DD-PBE0 on HSE06 geometries gives As on Ga's site in zinc-blende GaAs (F-43m) (charge +1, spin 1/2, about Td symmetry, nucleus: Ga with 4 As at 2.45 to 2.46 Å, 4.63 Å from the atom with the most spin, mean of 12 alike) (remark: the isotropic part lacks core polarization) an A_iso(⁶⁹Ga) of -0.89 MHz and a dipolar hyperfine coupling T(⁶⁹Ga) (A∥ = A_iso + 2T) of -0.09 MHz.
DD-PBE0 on HSE06 geometries gives the (V_Zn + Si_Ga) complex in InGaZnO4 (P2/m, No. 10) (Ga and Zn ordered in rows, charge 0, spin 1/2, about C1 symmetry, nucleus: Ga with 4 O at 1.83 to 1.88 Å, 2.45 Å from the atom with the most spin) (remark: this charge is never the stable one; the isotropic part lacks core polarization) an A_iso(⁶⁹Ga) of -50.9 MHz and a dipolar hyperfine coupling T(⁶⁹Ga) (A∥ = A_iso + 2T) of 0.94 MHz.
DD-PBE0 on HSE06 geometries predicts that N_i in monoclinic Ga2O3 (charge +2, spin 1/2, about C1 symmetry, nucleus: Ga with 6 O at 1.89 to 2.21 Å, 2.78 Å from the atom with the most spin) (remark: the isotropic part lacks core polarization) has an A_iso(⁶⁹Ga) of 35.1 MHz and a dipolar hyperfine coupling T(⁶⁹Ga) (A∥ = A_iso + 2T) of 1.98 MHz.
PBEsol on HSE06 geometries predicts that Co_i in GaN (charge +2, spin 3/2, about C3v symmetry, nucleus: Ga with 4 N at 1.94 to 1.98 Å, 3.82 Å from the atom with the most spin, mean of 3 alike) (remark: the isotropic part lacks core polarization) has an A_iso(⁶⁹Ga) of -1.08 MHz and a dipolar hyperfine coupling T(⁶⁹Ga) (A∥ = A_iso + 2T) of 0.56 MHz.